Si on Hf's site next to a vacancy of Hf in HfO2 (Pca21) (charge -4, C1 symmetry) was studied in PBEsol at r²SCAN's lattice, where its length of the shortest Si–O bond at the defect center equals 1.592 Å.